Within RPBE, an osmium-on-silicon antisite defect (OsSi) in OsSi (Pm$\bar{3}$m, no. 221) is found to have a local magnetic moment of the Os defect atom, positive when parallel to the cell's total moment of 0.84 Bohr magnetons.
Within RPBE, Os on Al's site in Os2Al3 (I4/mmm) (the 2a Al site) is found to have a local magnetic moment of the Os defect atom, positive when parallel to the cell's total moment of 1.13 Bohr magnetons.